Computed values

hexagonal MgZnGa in P-6m2; HISS; density of states within about 0.4 eV of the Fermi level 0.248 states/eV per atom
hexagonal Mg3In in P6_3/mmc, neutral missing Mg atom (v_Mg), calculated in a cell of 24 atoms; HSE06; density of states within about 0.4 eV of the Fermi level 0.352 states/eV per atom
VPd5As in P4/mmm, Sb substituting for As, 1 in 4; PBEsol; density of states within about 0.4 eV of the Fermi level 0.779 states/eV per atom; spin polarisation near the Fermi level 62.13 %; net spin moment of the cell 7.055 μB; largest spin moment on one atom 1.592 μB
orthorhombic IrNi3Si2 in Pmc2_1, Ni-site Cu (Cu_Ni) (next to 8 Ni and 5 Si), 1 in every 12 substituted; PBEsol; density of states within about 0.4 eV of the Fermi level 0.290 states/eV per atom
orthorhombic Sr4AuZn3 in Pmm2, Au-site Ni (Ni_Au), 1 in every 4 substituted; r2SCAN; density of states within about 0.4 eV of the Fermi level 0.733 states/eV per atom
AlB2-type YSi2, Si-site As (As_Si), 1 in every 24 substituted; r2SCAN; density of states within about 0.4 eV of the Fermi level 0.487 states/eV per atom
θ-TaN in P-6m2, Ta-site Mo (Mo_Ta), 1 in every 18 substituted; MS1; density of states within about 0.4 eV of the Fermi level 0.079 states/eV per atom
cubic Ba7Ca in Fm-3m; HSE06; density of states within about 0.4 eV of the Fermi level 1.415 states/eV per atom
monoclinic LaPdBi2 in C2/m, Bi-site Mg (Mg_Bi) (4-fold site), 1 in every 16 substituted; PBEsol; density of states within about 0.4 eV of the Fermi level 0.540 states/eV per atom
orthorhombic ZrTiW2Si8 in C222, neutral missing Si atom (v_Si) (next to 5 Si, 2 Ti, 2 W and 1 Zr), calculated in a cell of 24 atoms; r2SCAN-L; density of states within about 0.4 eV of the Fermi level 0.326 states/eV per atom
Ag3Sn in I4/mmm; r2SCAN; density of states within about 0.4 eV of the Fermi level 0.272 states/eV per atom
LaAg4In8 in C2/m, Pt substituting for Ag (site 2 of 2), 12.5% Pt; WC; density of states within about 0.4 eV of the Fermi level 0.354 states/eV per atom